First-principles data

Formula & Space group & Case & Functional & Remark & Result \\
\hline
amorphous indium gallium zinc oxide with an atomic ratio of In:Ga:Zn = 1:1:4 & - & O atom (bonded to 4 Zn; 3.73 Å from the defect) at an O vacancy (charge 0; the missing O was bonded to 1 Ga and 2 Zn; nearest metals Ga at 1.5 Å, Zn at 1.7 Å, Zn at 2.2 Å, Zn at 3.1 Å and Zn at 3.2 Å) & r2SCAN & not checked against measurements; a learned potential made the glass; with the core hole its sign may differ & O 1s binding energy shift without final-state effects, relative to the O average in the defect-free film 0.17 eV; initial-state O 1s core-level binding energy shift relative to the same atom in the defect-free structure -0.04 eV \\
zinc-blende indium arsenide & F$\bar{4}$3m & lithium on the indium site (LiIn), charge state -2 & PBEsol (partly with r2SCAN force constants) + T-matrix & not checked against measurements; the defect's scattering is probably a little low; a charged defect's resonance can depend on the cell's size; the change in the bonds probably reaches beyond the atoms calculated; the host's gap nearly or wholly closes in this functional & f$_{res}$,min from the phonon scattering phase shifts, sharp or broad resonance 2.2 THz \\